Simulation summary

formula	symmetry	system	theory	remark	result
monoclinic ordered In₀.₁₂₅Al₀.₈₇₅N	Cm	interstitial K atom, atomically ordered alloy	r²SCAN	this charge state isn't settled	dNN(K–N) at q = 0 2.19 Å
monoclinic ordered Sc₀.₁₂₅Al₀.₈₇₅N	Cm	K replacing Al, ordered alloy, Wyckoff position 2a, coordinated by 4 N at an average distance of 1.91 Å	HSE	-	dNN(K–N) at q = -1 2.34 Å; displacement of K from the lattice site in charge state -1 0.20 Å; dNN(K–N) at q = -2 2.38 Å; displacement of K from the lattice site in charge state -2 0.09 Å